Computed values

| Crystal | System | Functional | Result |
|---|---|---|---|
| second intermediate in the aqueous cleavage of the Si-O bond of Si(OH)3-OH by H2O2 (keeping its O-O bond) | 3 further explicit waters, etchant at 1 mol/L, associative path; at this point: adduct | ωB97M-V/SMD//B3LYP-D4 | bond order (Wiberg) of the Si–O linkage to the departing fragment 0.71; q_IAO(central Si) 1.88 e; IAO charge on the leaving O -0.92 e |
| intermediate in the aqueous cleavage of the Si-O bond of SiH2(OSiH3)-OSiH3 (a cluster model of hydrogen silsesquioxane) by HF2⁻ | 3 further explicit waters, etchant at 1 mol/L, associative path; at this point: adduct | ωB97M-V/SMD//B3LYP-D4 | bond order (Wiberg) of the Si–O linkage to the departing fragment 0.53; q_IAO(central Si) 1.35 e; IAO charge on the leaving O -1.02 e; Wiberg bond index (WBI) for the new Si-F bond 0.40 |
| second saddle point along the reaction coordinate for Si–O cleavage by NH2O⁻ in water (SiO2 modeled as a Si(OSiH3)(OH)2-OSiH3 cluster) | 3 further explicit waters, etchant at 1 mol/L, associative path; at this point: Si-O breaks | ωB97M-V/SMD//B3LYP-D4 | bond order (Wiberg) of the Si–O linkage to the departing fragment 0.19; q_IAO(central Si) 1.89 e; IAO charge on the leaving O -1.06 e |
| first TS in the Si-O bond-breaking reaction of NH2O⁻(aq) with the SiO2 model cluster Si(OSiH3)2(OH)-OSiH3 | 3 further explicit waters, etchant at 1 mol/L, associative path; at this point: Si-O forms and 2 H transfers | ωB97M-V/SMD//B3LYP-D4 | bond order (Wiberg) of the Si–O linkage to the departing fragment 0.61; q_IAO(central Si) 1.87 e; IAO charge on the leaving O -1.03 e; Wiberg bond index of the forming Si–O bond 0.24 |
| aqueous Si(OH)3-OAl(OH)2(H2O) | before any attack on the bond shown by the dash | ωB97M-V/SMD//B3LYP-D4 | bond order (Wiberg) of the Si–O linkage to the departing fragment 0.81; q_IAO(central Si) 1.95 e; IAO charge on the leaving O -1.08 e; HOMO energy -10.998 eV; E(LUMO) (may correspond to a diffuse state) 0.437 eV |
| third transition state in the aqueous cleavage of the Si-O bond of Si(NHSiH3)2(OH)-OSiH3 (a cluster model of silicon oxynitride) by acid hydrolysis with H3O⁺ | 3 further explicit waters, etchant at 1 mol/L, associative path; at this point: Si-O forms | ωB97M-V/SMD//B3LYP-D4 | bond order (Wiberg) of the Si–O linkage to the departing fragment 0.66; q_IAO(central Si) 1.80 e; IAO charge on the leaving O -1.02 e; Wiberg bond index of the forming Si–O bond 0.16 |
| fourth transition state in the aqueous cleavage of the Si-O bond of Si(OSiH3)(OH)F-OSiH3 (a cluster model of SiO2) by water (helped by H3PO4) | 3 further explicit waters, etchant at 1 mol/L, associative path; at this point: Si-O breaks | ωB97M-V/SMD//B3LYP-D4 | bond order (Wiberg) of the Si–O linkage to the departing fragment 0.22; q_IAO(central Si) 1.95 e; IAO charge on the leaving O -0.87 e |
| first transition state in the aqueous cleavage of the Si-O bond of Si(OH)2F-OSiH3 (a cluster model of SiO2) by HO2⁻ (keeping its O-O bond) | 3 further explicit waters, etchant at 1 mol/L, associative path; at this point: Si-O forms | ωB97M-V/SMD//B3LYP-D4 | bond order (Wiberg) of the Si–O linkage to the departing fragment 0.69; q_IAO(central Si) 1.94 e; IAO charge on the leaving O -1.02 e; Wiberg bond index of the forming Si–O bond 0.22 |